DFT results

La2Pt3NiIn2 (P3m1), neutral In vacancy (next to 6 Pt), cell size N_atoms = 32; r²SCAN; mean outward shift of the defect site's first shell of neighbours -0.069 Å; largest shift of a host atom 0.596 Å